compound, space group, theory, remark, electron effective mass [m_e]
KBiF4, P4/mmm, DFT (LDA), -, 0.49
AlNaO6Sn2, R3, DFT (r2SCAN), -, 0.31
AlAs2In2Sb, Cm, hybrid DFT (HSE06), -, 0.05
Mg4SnGeO8, F-43m, DFT (PBEsol), -, 0.29
Ba2Cl2MgTe2, I4/mmm, BLYP, -, 0.35
Al6BGaN8, P-4m2, DFT (PBEsol), -, 0.42
Mg2Hg2ZnTe5, R3m, DFT (r2SCAN), -, 0.07
BrClO2Pb2Zn, Cm, DFT (r2SCAN), -, 0.44
GeO8SiSn2, C2/m, DFT (r2SCAN), -, 0.26
KNaS, P6_3/mmc, AM05, -, 0.29
AlNbO4, Pnc2, r2SCAN+D3(BJ)-ATM, doubtful, 3.19
MgBeGe2As4, I-4, DFT (LDA), -, 0.19
NaLiCu2S2, Imm2, TASK, -, 0.26
AlGaInSb3, Pmm2, DFT (r2SCAN), -, 0.05
AlAsGa2P2, I-4m2, DFT (PBEsol), doubtful, 0.36
As2Ga7P5, R3m, DFT (PBEsol), -, 0.19
AsNb4O16Sb3, P1, r2SCAN+D3(BJ), doubtful, 1.96
Br2I2In2Pb, C2/m, DFT (r2SCAN), -, 0.54
HfTeSe2S2, P-1, TASK, doubtful, 0.34
Na3PSe4, Pmn2_1, DFT (r2SCAN), -, 0.48
Br2H4O2Sr, C2/m, HSEsol, -, 0.44
Ba2In2O5, P2_1/c, DFT (r2SCAN), -, 0.43
Ge5Si, P6_3mc, hybrid DFT (HSE06), doubtful, 0.12
BGa3N2P2, P-4m2, DFT (r2SCAN), -, 0.19
Be2LiNaP2, P-3m1, optB86b-vdW, -, 0.41
Cd2Sn2P3Sb, C2, TASK, -, 0.08
CaInScSe3, Cmcm, DFT (r2SCAN), -, 0.63
AlMgNbO6Sr, F-43m, HLE17, -, 0.47
Al2AsSb, P3m1, PBEsol+D3, -, 0.10
Mg3Se4Zn, P-43m, DFT (LDA), -, 0.16
ClNaO6Ra2, Fm-3m, DFT (LDA), -, 0.41
AlCu2InO4, C2/m, r2SCAN+rVV10, -, 0.55